Computed values

Compound	Space group	System	Method	Remark	Result	measured
Y₂GeAs	Cmcm	-	r²SCAN+rVV10	-	net magnetization 0.00 μB per atom	-
Al₂YSi₂	P3̄m1	-	r²SCAN	-	λ⟨ω²⟩ (r2SCAN, with any SOC correction) 225 meV²; r2SCAN logarithmically averaged phonon energy ħω_log, with the spin-orbit coupling correction if any 21.3 meV	-
Sr2Sc2O5	Cmce	(001) surface	r²SCAN	perhaps lowered by a distortion	specific surface energy 1.47 J m⁻²	-
SnCoGe	F4̄3m	-	r²SCAN, from the optical spectrum	-	ω_p,intra 5.23 eV	-
Cu4MnS4	I-42m	-	Boltzmann equation in r²SCAN	-	coherence fraction κ_C/(κ_P + κ_C) at room temperature from r2SCAN BTE calculations 2.33 %; mean phonon Γ/ω (r2SCAN, 300 K) 3.1 %	-
NiMg₃O₄	Pm3̄m	-	r²SCAN	without LO-TO splitting	highest-frequency Γ mode without LO–TO splitting 539 1/cm	-
IrBa₃O₆	C2/m	-	r²SCAN, with HSE06's ε∞	-	static dielectric constant ε_0 20.4	-
Mo₅Ta₃	P4/mmm	spin-orbit: if heavy	Ziman's formula (on r²SCAN's electron-phonon coupling, with PBEsol's spin-orbit correction)	-	relative increase in electron-phonon resistivity with temperature at room temperature in r²SCAN (spin-orbit correction included, if any) 0.375 % per K	-
InPd₂Mg	Fm3̄m	-	r²SCAN	-	net magnetization 0.00 μB per atom	-
Ni2In-type CaF₂	-	-	r²SCAN+rVV10	-	formation enthalpy -4.11 eV per atom	CaF2 (fluorite, Fm-3m): formation enthalpy = -291.5 kcal/mol, or -4.214 eV/atom
MoSmO₄F	P2₁/c	-	r²SCAN	-	κ_lat along the a axis at room temperature from the phonon Boltzmann equation in r2SCAN 2.16 W/(m·K); b-axis κ_l at room temperature obtained by solving the BTE with the r²SCAN functional 1.76 W/(m·K); κ_ph ∥ c (300 K, BTE, r2SCAN) 2.46 W/(m·K); thermal-conductivity-weighted median phonon mean free path at room temperature from r2SCAN BTE calculations 24.4 nm; isotope-pure κ_ph at room temperature, averaged over directions (BTE, r2SCAN) 2.10 W/(m·K); 4-phonon to total scattering rate ratio for heat-carrying modes (phonon BTE, r2SCAN, 300 K) 20.8 %	-
CaCu5-type Ni₅La	-	-	r²SCAN, quasi-harmonic to first order	-	mean linear thermal expansion coefficient at room temperature from r2SCAN 11.09 ppm/K; average linear thermal expansion coefficient from 300 to 1000 K calculated with r2SCAN 11.8 ppm/K; average Grüneisen parameter at room temperature (r2SCAN) 1.67; thermal pressure coefficient αK_T at room temperature calculated with r²SCAN 4.75 MPa/K	-
Hf₂Se₃	Cc	-	r²SCAN+rVV10	-	bulk modulus K 79 GPa	-
PtRhSr₄	C2/c	-	r²SCAN	-	Fermi velocity (RMS average) 3.81 10⁵ m/s; plasma frequency for light polarized along a 2.49 eV; plasma frequency along the b axis 1.78 eV; plasma energy along the c direction 2.85 eV	-
GaNi₃Te₂	P6₃/mmc	-	r²SCAN+rVV10, harmonic	-	softest cell-doubling zone-boundary phonon in r2SCAN (imaginary frequencies given as negative) 14 1/cm; frequency of the top phonon branch at Γ at the r2SCAN level, ignoring LO-TO splitting 319 1/cm; minimum optical phonon frequency at q = 0 (r2SCAN, imaginary given as negative) 20 1/cm; mean vibrational frequency from the r²SCAN functional 160 1/cm; vibrational zero-point energy at the r²SCAN level 29.8 meV/atom; edge wavenumber ratio ν_high/ν_low for the first gap in the r2SCAN lattice vibration spectrum (1 in the absence of a gap) 1.09	-
Ir₂Y₂O₇	Fd3̄m	-	r²SCAN	-	modulus of rigidity (G) 94 GPa; E 247 GPa	-
In₂Zn₂S₅	P6₃mc	-	r²SCAN	-	electronic part of the relative permittivity at the r²SCAN level 7.28	-
Ga₈CoTb₂	P4/mmm	-	r²SCAN	-	formation enthalpy -0.49 eV per atom	-
GaAgTeSe	Cc	-	HSE	-	calculated band-gap energy 1.29 eV	-
CdC2O4	P21/c	-	HSE	-	calculated band-gap energy 5.13 eV	-
ordered In₀.₇₅Ga₀.₂₅P	P4̄3m	-	AMSET without the carriers' screening of phonons (r²SCAN's bands fitted to HSE06's, with spin-orbit coupling)	-	Fröhlich scattering fraction for holes in the impurity-free crystal at 600 K 86 %; AMSET p-type PF_best/PF_worst at 600 K and the optimal doping for the best axis 1.0; AMSET best-axis power factor S²σ at optimal hole doping at 600 K 40.7 μW/(cm K²); AMSET-predicted p-type electrical conductivity at a carrier density of 10¹⁹ cm⁻³ and T = 600 K 55 S/cm; hole mobility at p = 10¹⁹ cm⁻³ and 600 K (AMSET) 34 cm² V⁻¹ s⁻¹	-
Y4CN	C2/m	(100) surface	r²SCAN	-	work function φ 4.09 eV	-
ordered Mg₀.₅Cd₀.₅Te₀.₂₅Se₀.₇₅	C2	-	Boltzmann equation in r²SCAN+rVV10	-	r2SCAN Boltzmann-transport lattice thermal conductivity anisotropy (highest/lowest direction) at room temperature 1.10; minimum over directions of the lattice thermal conductivity κ_l at room temperature from r2SCAN Boltzmann transport 4.20 W/(m·K); mean phonon Γ/ω (r2SCAN+vdW, 300 K) 1.4 %; r2SCAN BTE lattice thermal conductivity at room temperature, averaged over x, y and z 4.39 W/(m·K)	-
As2Te2Se	R-3m	-	Boltzmann equation in r²SCAN+D4	-	average frequency-normalised phonon linewidth at room temperature (Boltzmann transport, r2SCAN) 15.72 %	-